- a shorted capacitor of polar (Pca21) Hf0.5Zr0.5O2 (001) between Mo(110) electrodes, 8 cation planes thick, ordered alloy, bcc Mo strained to fit the film, abrupt single-domain model, polarization counted from cubic fluorite, polarized from bottom to top, with one added H atom between cation planes 7 and 8 from the bottom, one per 79 Å², neutral cell: r²SCAN+rVV10 (remark: not checked against measurements) formation energy of the added H (relative to H2 at 0 K, uncorrected) 0.02 eV, number of electrons that the defect gives the bottom electrode's own atoms (Bader) -0.07, number of electrons that the defect gives the top electrode's own atoms (Bader) -0.18, Bader charge of the added H -0.59 e
- Pt(111)/wz-Al<sub>0.67</sub>Sc<sub>0.33</sub>N(0001)/Pt(111) heterostructure under short-circuit conditions, 8 cation planes thick, ordered alloy with zigzag chains of the rarer cation, fcc Pt strained to fit the film, abrupt single-domain model, polarized from bottom to top, with one added H atom in the layer of cation plane 6 from the bottom, one per 55 Å², neutral cell: LDA on r²SCAN+rVV10 geometries (remark: not checked against measurements) formation energy of the added H (relative to H2 at 0 K, uncorrected) 0.16 eV